First-principles data

1. crystalline TaTi/a-Al2O3, interfacial oxygen 4.5 nm⁻²: r2SCAN (remark: a learned potential made the glass) work function of the separated electrode 4.301 eV, unrelaxed W_sep 2.590 J m⁻²
2. rhombohedral B13C2(01-12) on an orthorhombic CaTiO3(010) substrate: r2SCAN+rVV10 shortest distance across the interface 1.44 Å, interfacial dipole shift 1.40 eV
3. L10 NbIr(100) on a monoclinic La2Si2O7(011) substrate: r2SCAN+rVV10 (remark: this method failed a lab check: work of separation) work of interfacial separation 1.46 J m⁻²
4. crystalline Ta3TiC4/a-ZrO2, interfacial oxygen 4.5 nm⁻²: r2SCAN with HSE06 band edges (remark: a learned potential made the glass; doubtful) barrier height Φ_Bp 4.13 eV